First-principles data

Compound  Symmetry  Method  Result
Zn2InTaN4  Pmn2_1  r2SCAN  elastic constant C44 55.8 GPa; elastic constant C55 57.4 GPa; elastic constant C66 63.1 GPa
VRe2O9  Cmc2_1  r2SCAN+U+rVV10 and HSE06  elastic constant C11 109 GPa; elastic constant C12 29.4 GPa; elastic constant C13 22.2 GPa; elastic constant C22 52.5 GPa; elastic constant C23 16.7 GPa; elastic constant C33 54.3 GPa
HfZrRh2Sb2  R3m  r2SCAN  elastic constant C11 246 GPa; elastic constant C12 105 GPa; elastic constant C13 103 GPa; elastic constant C33 249 GPa; elastic constant C44 67.8 GPa; elastic constant C14 -3.5 GPa
Zn2VN3  Cmc2_1  r2SCAN  elastic constant C11 269 GPa; elastic constant C12 119 GPa; elastic constant C13 115 GPa; elastic constant C22 265 GPa; elastic constant C23 128 GPa; elastic constant C33 285 GPa
Ag2MgSnS4  P-42m  r2SCAN  elastic constant C11 68.0 GPa; elastic constant C12 52.7 GPa; elastic constant C13 50.7 GPa; elastic constant C33 73.0 GPa; elastic constant C44 20.5 GPa; elastic constant C66 24.4 GPa
BiCd2O2(AsO4)  Cmc2_1  r2SCAN  elastic constant C44 29.4 GPa; elastic constant C55 30.7 GPa; elastic constant C66 9.9 GPa
GaNbO4  Pnc2  r2SCAN  elastic constant C11 352 GPa; elastic constant C12 166 GPa; elastic constant C13 109 GPa; elastic constant C22 347 GPa; elastic constant C23 161 GPa; elastic constant C33 268 GPa
Ga2AlAsTe3  Cm  r2SCAN+rVV10 and r2SCAN  elastic constant C46 6.0 GPa
AgInTeS  Cc  r2SCAN+rVV10 and r2SCAN  elastic constant C11 68.6 GPa; elastic constant C12 34.9 GPa; elastic constant C13 44.1 GPa; elastic constant C22 73.2 GPa; elastic constant C23 47.3 GPa; elastic constant C33 60.9 GPa
InAs3O9  Cc  r2SCAN  elastic constant C44 28.5 GPa; elastic constant C55 23.4 GPa; elastic constant C66 36.3 GPa; elastic constant C15 -10.2 GPa; elastic constant C25 -2.2 GPa; elastic constant C35 -3.6 GPa
ZnGeAsP  I2_12_12_1  r2SCAN  elastic constant C11 121 GPa; elastic constant C12 53.7 GPa; elastic constant C13 54.9 GPa; elastic constant C22 123 GPa; elastic constant C23 54.8 GPa; elastic constant C33 122 GPa
La3MnGa5O14  P321  r2SCAN+U and HSE06  elastic constant C11 203 GPa; elastic constant C12 117 GPa; elastic constant C13 104 GPa; elastic constant C33 263 GPa; elastic constant C44 54.4 GPa; elastic constant C14 -12.6 GPa
CaZn3O4  Cm  r2SCAN  elastic constant C44 22.5 GPa; elastic constant C55 16.3 GPa; elastic constant C66 29.0 GPa; elastic constant C15 3.2 GPa; elastic constant C25 0.2 GPa; elastic constant C35 1.7 GPa
YBi3Cr4O12  Pm  r2SCAN+U and HSE06  elastic constant C11 307 GPa; elastic constant C12 129 GPa; elastic constant C13 158 GPa; elastic constant C22 336 GPa; elastic constant C23 125 GPa; elastic constant C33 285 GPa
NbSeI  R3m  r2SCAN+rVV10 and HSE06  elastic constant C11 85.0 GPa; elastic constant C12 27.7 GPa; elastic constant C13 23.8 GPa; elastic constant C33 93.1 GPa; elastic constant C44 25.9 GPa; elastic constant C14 4.7 GPa
PdGeS  Pca21  r2SCAN  elastic constant C11 234 GPa; elastic constant C12 65.0 GPa; elastic constant C13 61.0 GPa; elastic constant C22 233 GPa; elastic constant C23 54.3 GPa; elastic constant C33 241 GPa
strontium tantalum oxynitride (SrTaO2N)  Cc  r2SCAN  elastic constant C44 61.4 GPa; elastic constant C55 106 GPa; elastic constant C66 74.2 GPa; elastic constant C15 18.3 GPa; elastic constant C25 26.0 GPa; elastic constant C35 23.3 GPa
Be3Mn4Si3O12Se  P-43n  r2SCAN+U and HSE06  elastic constant C11 170 GPa; elastic constant C12 96.6 GPa; elastic constant C44 54.3 GPa
La5InTe8  I-4  r2SCAN+rVV10 and r2SCAN  elastic constant C16 4.0 GPa
HfGeTe4  Cmc2_1  r2SCAN+rVV10 and r2SCAN  elastic constant C44 19.9 GPa; elastic constant C55 23.7 GPa; elastic constant C66 15.3 GPa
ordered Ga0.75Al0.25N  Cm  r2SCAN  elastic constant C44 114 GPa; elastic constant C55 131 GPa; elastic constant C66 106 GPa; elastic constant C15 27.0 GPa; elastic constant C25 -16.0 GPa; elastic constant C35 -13.6 GPa
NiIn2SnO6  R3  r2SCAN+U and HSE06  elastic constant C15 -1.4 GPa
Ca2MgAs2  Cmc2_1  r2SCAN+rVV10 and r2SCAN  elastic constant C11 115 GPa; elastic constant C12 32.5 GPa; elastic constant C13 30.7 GPa; elastic constant C22 88.1 GPa; elastic constant C23 32.2 GPa; elastic constant C33 57.9 GPa
Nb2P4O15  P2_1  r2SCAN  elastic constant C46 6.6 GPa
Fe2SeS  P4mm  r2SCAN+rVV10 and HSE06  elastic constant C11 80.4 GPa; elastic constant C12 36.1 GPa; elastic constant C13 15.0 GPa; elastic constant C33 29.0 GPa; elastic constant C44 13.5 GPa; elastic constant C66 49.9 GPa
Ca3MoN4  Pmn2_1  r2SCAN  elastic constant C11 145 GPa; elastic constant C12 102 GPa; elastic constant C13 68.9 GPa; elastic constant C22 148 GPa; elastic constant C23 66.4 GPa; elastic constant C33 86.3 GPa
Ca2ZnP2  Cmc2_1  r2SCAN  elastic constant C11 141 GPa; elastic constant C12 37.2 GPa; elastic constant C13 33.0 GPa; elastic constant C22 100 GPa; elastic constant C23 40.4 GPa; elastic constant C33 78.4 GPa
CuAlSeS  I2_12_12_1  r2SCAN  elastic constant C11 106 GPa; elastic constant C12 64.0 GPa; elastic constant C13 66.4 GPa; elastic constant C22 108 GPa; elastic constant C23 66.1 GPa; elastic constant C33 111 GPa
YWN3  Ama2  r2SCAN  elastic constant C11 326 GPa; elastic constant C12 113 GPa; elastic constant C13 87.2 GPa; elastic constant C22 203 GPa; elastic constant C23 72.3 GPa; elastic constant C33 183 GPa
CaAu2F12  C2  r2SCAN+rVV10 and r2SCAN  elastic constant C44 7.9 GPa; elastic constant C55 12.3 GPa; elastic constant C66 6.5 GPa; elastic constant C15 3.5 GPa; elastic constant C25 -4.5 GPa; elastic constant C35 -2.3 GPa
Ag2IF·H2O  P21  r2SCAN+rVV10 and r2SCAN  elastic constant C46 -2.2 GPa
rhombohedral tricalcium silicate  -  r2SCAN  elastic constant C11 191 GPa; elastic constant C12 105 GPa; elastic constant C13 53.0 GPa; elastic constant C33 178 GPa; elastic constant C44 52.3 GPa; elastic constant C14 -4.6 GPa